compound, case, functional, remark, surface-normal component of the infrared intensity per cell [km/mol]
(0001) surface of β-Si3N4 bearing 6.0 NH2 and 6.0 NH per square nanometer, "band of the scissor of NH2 bonded to Si (one mode per cell) at the reacting site before the step N-H* + SiCl4 → N-SiCl3* + HCl, 1.5 nm² cell", r2SCAN+rVV10, not checked against measurements, 30